Simulation summary

SrMnO3 (space group Pm-3m); Boltzmann equation in r²SCAN+U (remark: without scattering by spins); ratio of the best direction's lattice thermal conductivity to the worst's at 300 K by the Boltzmann equation in r2SCAN+U: 1.00; lattice thermal conductivity in its worst direction at 300 K by the Boltzmann equation in r2SCAN+U: 8.24 W/(m K); mean lattice thermal conductivity in r2SCAN+U at 300 K: 8.24 W/(m K)
Li7BiO6 (space group R3); r²SCANh; electronic permittivity: 3.22; lowest optical vibration at Γ: 180 cm⁻¹; highest vibration at Γ, with the longitudinal shift: 753 cm⁻¹
Ag2SiTe2S (space group Cmc21); r²SCAN+rVV10; electrons' distance to the next band at their edge: 0.45 eV; holes' least distance to the next band, among the states near their edge: 0.18 eV; hole mass in the lightest direction: 0.36 mₑ; hole mass in the heaviest direction: 2.45 mₑ; distance from the holes' edge to the other spin's: 0.00 eV; holes' distance to the next band at their edge: 0.42 eV
ScNiBC (space group P4/nmm); r²SCAN; net moment: 0.00 μB per atom
NaBa4Al2B8O18Br3 (space group P42nm); r²SCAN0 (remark: without LO-TO splitting); top optical phonon: 1488 cm⁻¹
orthorhombic Sr2Si; r²SCAN; bulk modulus: 31 GPa
Sc3Al5O12 (space group Ia-3d), temperature: 300, grain: 20; GGA-PBEsol; share of the heat-carrying phonons' scattering that is by four-phonon collisions at 300 K by the Boltzmann equation in PBEsol: 5.9 %
AgZn2AlTe4 (space group I-42m), temperature: 300; HSE; lattice thermal conductivity along c at 300 K by the Boltzmann equation in HSE06: 4.66 W/(m K)
Fe6Ge2B (space group P-62m); r²SCAN; density: 7.97 g/cm³; energy above competing phases: 22 meV/atom; cohesive energy: 4.76 eV/atom; states at Fermi level: 0.50 per eV per atom
PtAg8 (space group I4/mmm), (301)-oriented surface; r²SCAN; work function: 4.52 eV
orthorhombic ZnAs; r²SCAN; bulk modulus: 73 GPa
LaSiTe3 (space group P21/c); r²SCAN; energy of formation: -1.02 eV per atom